[r²SCAN with HSE06 band edges] cubic SrTiO3 (Pm-3m, cubic), Na_i center (remark: a lower state may be missing): maximum stable charge state = 1 e, lowest stable net charge = 0.00 e
[ωB97M-V//ωB97X-D3(BJ)] gas-phase DI channel e⁻ + AsO2H → 2e⁻ + AsO2⁺ + H (remark: not checked against measurements): thermochemical reaction threshold ΔE(0 K) = 12.90 eV